Computed values

[r2SCAN] cobalt grain-boundary diffusion along the CSL Σ5 (210)[001] symmetric tilt boundary in face-centred cubic copper (remark: this method missed its lab check): energy of the substitutional Co above the most stable state of Co there = 0.00 eV, energy of the pair of substitutional Co and a vacancy on Cu sites above the most stable state of Co there = 0.42 eV, energy of the Co interstitial or interstitialcy above the most stable state of Co there = 0.26 eV